monoclinic Au5 V1 [No. 10], +0.75% biaxial strain in the (001) plane by optB88-vdW → N(E) within ~0.4 eV of E_F 0.646 states/eV per atom, highest spin magnetic moment among all atomic sites 2.648 μ_B
monoclinic Cl1 La1 [No. 12] by HSE12s → N(E) within ~0.4 eV of E_F 1.002 states/eV per atom
IrRhPt10 [I4/mmm], at 3 GPa by HSE06 → N(E) within ~0.4 eV of E_F 1.097 states/eV per atom
orthorhombic Al9 Mo2 Ti1 [No. 69] by HSE06 → N(E) within ~0.4 eV of E_F 0.257 states/eV per atom, polycrystalline shear modulus in the Voigt-Reuss-Hill approximation 104.8 GPa, polycrystalline Young's modulus (Hill) 251.4 GPa, Poisson's ratio (Voigt–Reuss–Hill average) 0.200, v_L (polycrystal) 7.921 km/s, v_t (polycrystal) 4.852 km/s
orthorhombic Sn1 Ta1 V1 [No. 74] by r2SCAN+D3(BJ) → N(E) within ~0.4 eV of E_F 0.716 states/eV per atom
orthorhombic B2 Fe3 Mn1 [No. 42] by LDA → N(E) within ~0.4 eV of E_F 1.097 states/eV per atom, spin polarization near the Fermi level 8.18 %, highest spin magnetic moment among all atomic sites 1.760 μ_B
trigonal Pt5 Se6 Te4 [No. 156], +2.25% uniaxial strain along [11-20], other dimensions held by LDA → N(E) within ~0.4 eV of E_F 0.354 states/eV per atom
monoclinic Nb2 S4 Se1 Te3 W2 [No. 6] by HSE06 → N(E) within ~0.4 eV of E_F 0.301 states/eV per atom